DFT results

Compound  Space group  System  Method  Result
TaW4Si10  No. 139  germanium substitutional on silicon (site 5 of 5), doped with 10% germanium  DFT-r2SCAN  length of lattice vector a 3.230 Å; c 39.61 Å; average distance from the dopant site to its 10 nearest neighbors 2.699 Å; change in cell volume per atom 1.154 %
HfNiAuAl  No. 164  tantalum substitutional on hafnium, substituted fraction x = 1/8  DFT-r2SCAN  length of lattice vector a 4.236 Å; c 8.302 Å; average distance from the dopant site to its nearest neighbor 2.435 Å; change in cell volume per atom -0.637 %
SrCu2O3  Cmmm  Li substituting for Cu, 1 in 12  DFT-r2SCAN  length of lattice vector a 3.919 Å; b-axis lattice constant 11.45 Å; c 3.513 Å; average distance from the dopant site to its 4 nearest neighbors 1.980 Å; change in cell volume per atom -0.397 %
CaNi2Ga  No. 194  -  DFT-r2SCAN  length of lattice vector a 4.099 Å; c 9.767 Å; calculated density 5.310 g cm⁻³; average nearest-neighbor distance 2.483 Å; shortest interatomic distance 2.388 Å
ZrGe5N8  No. 82  -  DFT-r2SCAN  length of lattice vector a 6.977 Å; c 6.915 Å
La2PdO2  No. 139  -  DFT-r2SCAN  length of lattice vector a 3.999 Å; c 12.92 Å; calculated density 6.689 g cm⁻³; average nearest-neighbor distance 2.578 Å; shortest interatomic distance 2.360 Å
In2AlN3  No. 8  silicon substitutional on aluminum (site 1 of 2), doped with 25% silicon  DFT-r2SCAN  length of lattice vector a 12.33 Å; b-axis lattice constant 3.364 Å; c 8.221 Å; average distance from the dopant site to its 4 nearest neighbors 1.824 Å; change in cell volume per atom -0.174 %
Sc5Pd4Al  -  (101) film, about 10 Å thick ({510} on the underlying cubic axes)  DFT-PBEsol  length of lattice vector a 3.286 Å; b-axis lattice constant 16.77 Å; average nearest-neighbor distance 2.732 Å; distance between the outermost atomic planes 9.012 Å
cubic Laves phase TiCr2  -  antimony substitutional on titanium, doped with 12.5% antimony  DFT-r2SCAN  length of lattice vector a 6.836 Å; average distance from the dopant site to its 16 nearest neighbors 2.882 Å; change in cell volume per atom 0.582 %
Na2MnSiSe4  No. 81  -  DFT-r2SCAN  length of lattice vector a 6.686 Å; c 9.480 Å
Cd2Hg5Te7  I-4m2  -  DFT-r2SCAN  length of lattice vector a 4.658 Å; c 45.76 Å
thortveitite-type indium disilicate  -  platinum substitutional on indium, substituted fraction x = 1/6  DFT-HSE06  length of lattice vector a 6.679 Å; b-axis lattice constant 8.611 Å; c 4.695 Å; average distance from the dopant site to its 6 nearest neighbors 2.142 Å; change in cell volume per atom -0.437 %